First-principles data

When the reaction [C6H13S]* + HfCl4 → Cl* + [C6H13S]HfCl3 at a full inhibitor layer of hexanethiol (bound by HexSH + OH* → C6H13S* + H2O; 4.2 per nm²) on amorphous HfO2 with 6.7 OH/nm² (1.19 nm² cell) is calculated with HSE06-D3(BJ)//r2SCAN+rVV10 (remark: not checked against measurements; from a constrained structure, not a true saddle; one patch of a glass that a learned potential made; the top may be a constrained point on the way into the layer), the transition-state energy (relative to the separated reactants) is -0.01 eV.
We ran HSE06 on r2SCAN geometries on an O atom (bonded to 1 In, 1 Ga and 1 Zn; 2.75 Å from the defect) at an O vacancy (charge +2; the missing O was bonded to 1 Ga and 2 Zn; nearest metals Zn at 1.9 Å, Zn at 2.0 Å, Ga at 2.2 Å, Zn at 3.3 Å and Ga at 3.5 Å) in low-density a-InGaZnO4 (ρ = 5.24 g/cm³) (remark: such values missed their lab check; a learned potential made the glass) and found that its quadrupole coupling C_Q of ¹⁷O is 6.16 MHz.
We ran LAK on intermetallic Ca3Au4 (R-3) (r2SCAN structure) and found that its ballistic conductance per area (across the (0001) plane) is 0.340 ×10¹⁵ S/m², its ballistic conductance per area (across the (10-10) plane) is 0.316 ×10¹⁵ S/m², its ballistic conductance per area (across the (11-20) plane) is 0.314 ×10¹⁵ S/m² and its ballistic conductance per area (across the (10-11) plane) is 0.343 ×10¹⁵ S/m².
We ran ωB97M-V//ωB97X-D3(BJ) on gaseous GaEtCl2 (name: dichloro(ethyl)gallium) and found that its Ga 4p share of the extra electron's orbital in the relaxed anion is 35 %, its Ga 4s share of the extra electron's orbital in the relaxed anion is 26 %, its Cl 3p share of the extra electron's orbital in the relaxed anion is 16 %, its C 2p share of the extra electron's orbital in the relaxed anion is 11 %, its share of the extra electron's orbital in the relaxed anion that lies outside the free atoms' occupied shells is 8 % and its root-mean-square radius of the extra electron's orbital in the relaxed anion is 2.1 Å.
We ran r2SCAN+rVV10 on an inhibitor layer of butanoic acid (bound by nPrCOOH → C4H7O* + O* + ½ H2) on bare Mo(110) surface (1.54 nm² cell) (remark: this method missed its lab check on layers' densities and losses; the first product reacted further) and found that its saturation coverage (until sites run out or further molecules gain over 1.9 eV less than the first) is 3.9 molecules per nm².
When the Fe_Si defect in 4H-SiC (4H polytype, charge -2, spin 2, on the hexagonal site of Si, about Cs symmetry, nucleus: C with 3 Si at 1.82 Å and 1 Fe at 2.04 Å, 2.04 Å from the atom with the most spin, mean of 2 alike) is calculated with DFT-HSE06 (remark: sensitive to the k-mesh), the principal ¹³C hyperfine value (smallest in size) is -0.56 MHz, the principal ¹³C hyperfine value (middle in size) is -4.80 MHz, the principal ¹³C hyperfine value (largest in size) is -5.12 MHz and the core-polarization part of the isotropic ¹³C hyperfine coupling is -0.51 MHz.
We ran rev-vdW-DF2 on H/RuSi(110) with mixed Ru/Si termination (CsCl-type) (0.97 nm² cell) and found that its work function (14.4 per nm²) is 4.91 eV, its mean Bader charge per adsorbate (14.4 per nm²) is -0.15 e, its work function (16.5 per nm²) is 4.62 eV and its mean Bader charge per adsorbate (16.5 per nm²) is -0.15 e.
We ran transition-state theory on optB88-vdW//r2SCAN+rVV10 on the reaction Ru(EtCp)2 → Ru(EtCp)* + EtCp* (Ru(EtCp)2 = bis(ethylcyclopentadienyl)ruthenium) on amorphous Al2O3 with no terminating surface groups (1.11 nm² cell, gas at 10 Pa) (remark: r2SCAN+rVV10 missed its lab check on sticking probabilities; includes a rearrangement of the surface; one patch of a glass that a learned potential made; the saddle covers only part of the step) and found that its Arrhenius activation energy of the reaction from the adsorbed state (250 °C) is 2.17 eV, its log10 of the rate constant of the reaction from the adsorbed state in s⁻¹ (250 °C) is -7.0 and its log10 of the forward rate per site in s⁻¹, ignoring the reverse reaction (250 °C) is -7.0.
When the etch step (*Ge)SiCl3 + *Ge-Cl → *Ge-*Ge + SiCl4(g), where the two that stay were already bonded before the step (SiCl4 leaving, with a neighbour's Cl; once the site has reacted with 2 HCl) on Si0.5Ge0.5(100)-(2×1), with one Cl on each dimer atom (at the Si that starts bonded to Cl at 2.03, Cl at 2.03, Cl at 2.04 and Ge at 2.43 Å, whose 2.43 Å bond breaks, 1.22 nm² cell) is calculated with HSE06-D3(BJ)//r2SCAN+rVV10 with a ωB97M-V cluster correction (remark: r2SCAN+rVV10 missed its lab check on barriers; includes the strain of a crowded layer; may include the relief of strain in an etched pit; one random arrangement of the alloy), the reverse barrier (from the adsorbed products) is 1.09 eV.
When the third transition state in the aqueous cleavage of the Si-O bond of Si(OSiH3)3-OH (a cluster model of SiO2) by HF with acetic acid (3 further explicit waters, etchant at 1 mol/L, its parts already together, associative path; at this point: Si-O breaks) is calculated with B3LYP-D4/C-PCM, the Si-O distance (bond to the leaving group) is 2.282 Å and the magnitude of the imaginary frequency is 111 cm-1.
We ran r2SCAN on r2SCAN+rVV10 geometries on a surface O atom (bonded to H and Si, and to Hf of the adsorbate; 0.1 Å below the adsorbate-free surface's top heavy atom; one of 2 alike) beside the adsorbed product of the step O-H* + HfCl4 → O-HfCl3* + HCl on OH–Si(111) with 100% coverage of the atop sites (coverage 0.87 per nm²) (remark: an idealized termination; the product may have lower forms) and found that its Bader charge of O (ground state) is -1.51 e, its Bader charge of O (with the core hole, counting its charge) is -0.94 e and its range of the initial-state O 1s shifts over the like atoms (highest less lowest) is 0.07 eV.
We ran ωB97M-V//r2SCAN+rVV10 on the reaction N-HfCl3* + NH3 + NH3 → N-HfCl2(NH2)* + NH3·HCl (co-reactant's ligand exchange; following N-H* + HfCl4 → N-HfCl3* + HCl; the grafted Hf is bonded to one N and three NH2 of the surface) on β-Si3N4(0001) with 6.0 NH2 and 6.0 NH per nm² (1.50 nm² cell) (remark: not checked against measurements) and found that its co-adsorption energy of both molecules before reaction (negative if bound) is -0.90 eV and its reaction energy (from the separated reactants to the adsorbed products, before desorption) is -0.29 eV.